Crystal  Symmetry  Case  Functional  Remark  Result
(100) GeNiPtSi surface  Pmn2_1  7.1 Å thick  PBEsol  -  mean distance to the closest neighbouring atom 2.333 Å; separation of the film's two opposite outermost atomic planes 5.396 Å; separation of the closest pair of atoms 2.259 Å
(001) ordered Mg0.5Zn0.5 surface  C2/m  13.8 Å thick  PBE  -  mean distance to the closest neighbouring atom 2.772 Å; separation of the film's two opposite outermost atomic planes 12.16 Å; separation of the closest pair of atoms 2.669 Å
Ag2In  R3m  (11-20) surface, 6.1 Å film  LDA  -  mean distance to the closest neighbouring atom 2.730 Å; separation of the film's two opposite outermost atomic planes 4.888 Å; separation of the closest pair of atoms 2.699 Å
Sc2InGaN4  P4/mmm  (110) surface, 11.2 Å film  PBEsol  -  mean distance to the closest neighbouring atom 2.150 Å; separation of the film's two opposite outermost atomic planes 9.190 Å; separation of the closest pair of atoms 2.066 Å
(010) AlCo2Ir surface  Immm  6.1 Å thick  PBEsol  -  mean distance to the closest neighbouring atom 2.431 Å; separation of the film's two opposite outermost atomic planes 4.333 Å; separation of the closest pair of atoms 2.383 Å
(11-20) HfN2Nb surface  P-3m1  6.0 Å thick  LDA  -  mean distance to the closest neighbouring atom 2.080 Å; separation of the film's two opposite outermost atomic planes 4.515 Å; separation of the closest pair of atoms 1.993 Å
ordered MgSbSe0.5S2.5  -  sheet  PBE  -  mean distance to the closest neighbouring atom 2.445 Å; separation of the outermost nuclei along the surface normal 3.603 Å; unit-cell edge length a 6.511 Å; unit-cell edge length b 11.22 Å; average distance from Se to its 3 nearest neighbors 2.726 Å; average distance from S to its 3 nearest neighbors 2.577 Å
GaN (gallium nitride)  R-3m  (11-20) facet, 4.7 Å thick  PBEsol  -  mean distance to the closest neighbouring atom 1.658 Å; separation of the film's two opposite outermost atomic planes 3.256 Å; separation of the closest pair of atoms 1.296 Å
AsBrSb4Te4  Cm  sheet, 1L nanosheet  PBE+D3(BJ)  -  mean distance to the closest neighbouring atom 2.900 Å; separation of the outermost nuclei along the surface normal 7.579 Å; unit-cell edge length a 4.162 Å; unit-cell edge length b 7.171 Å
(001) ordered Hf0.5Zr0.5O2 surface  P2_1  15.6 Å thick  PBEsol  -  mean distance to the closest neighbouring atom 2.047 Å; separation of the film's two opposite outermost atomic planes 14.88 Å; separation of the closest pair of atoms 1.919 Å
ordered NaTa0.5Nb0.5O3  R3  -  LDA  doubtful  mean distance to the closest neighbouring atom 2.002 Å
(001) bcc iron surface  -  4.2 Å thick  PBE  -  mean distance to the closest neighbouring atom 2.453 Å; separation of the film's two opposite outermost atomic planes 2.817 Å; separation of the closest pair of atoms 2.453 Å